[DFT-PBEsol] MgScCu2 (Fm-3m): near-Fermi-level density of states (DOS, window half-width ≈ 0.2 eV) = 0.690 states/eV per atom, average Fermi velocity = 4.879 10⁵ m/s, Voigt–Reuss–Hill shear modulus = 40.73 GPa, Young's modulus E in the Hill approximation = 106.0 GPa, c11 = 122.7 GPa, c12 = 72.20 GPa
[BEEF-vdW] cubic PtAu (Pm3̄m): atomic volume = 17.3 Å³/atom
[PET-OMAD-S (machine-learned potential)] rhombohedral K₂BrI (R3̄m) (remark: without LO-TO splitting): top zone-centre optical mode = 126 cm⁻¹
[DFT (r2SCAN)] hexagonal SrPdP (P6̄m2): atomic volume = 22.1 Å³/atom
[r2SCAN+D4] hexagonal KInO₂ (P6₃/mmc), (112̄0)-plane biaxial strain: +1%: calculated bandgap energy = 2.78 eV
[hybrid DFT (HSE06)] tetragonal TaCuGeSi (P4/nmm): ΔHf = -0.28 eV per atom
[PET-OMat-S (machine-learned potential)] cubic perovskite BaMoO3 (Pm-3m) (remark: without LO-TO splitting): top zone-centre optical mode = 473 cm⁻¹
[DFT (r2SCAN)] tetragonal BePbZn₂S₄ (I4̄2m) (remark: without LO-TO splitting): top zone-centre optical mode = 509 cm⁻¹